According to r²SCAN, Ta3VMo4 [P4/mmm] has an electrons per atom (filled shells, Ta 5d) of 3.9, a band centre from the Fermi level (filled shells, Ta 5d) of -2.11 eV, an electrons per atom (filled shells, V 3d) of 3.8, a band centre from the Fermi level (filled shells, V 3d) of -1.43 eV, an electrons per atom (filled shells, Mo 4d) of 5.3 and a band centre from the Fermi level (filled shells, Mo 4d) of -2.00 eV.
At the r²SCAN level, rhombohedral intermetallic Sc4Ni2RuGa [#166] (remark: metallic, and in good metals electrons carry most of the heat) shows a bulk over shear modulus of 2.13, a longitudinal sound speed of 5.59 km/s, a transverse sound speed of 3.01 km/s, a mean sound speed of 3.36 km/s, a Debye temperature of 391 K and a minimum lattice thermal conductivity of 0.99 W/(m K).